DFT results

crystal  case  theory  remark  ¹⁷O C_Q [MHz]  quadrupolar asymmetry parameter ηQ
amorphous InGaZnO4 (cooled at 3 K/ps)  O atom (bonded to 3 In and 1 Ga at 1.89 to 2.36 Å), defect-free, quenched sample 4  r2SCAN  such values missed their lab check; a learned potential made the glass  1.86  0.81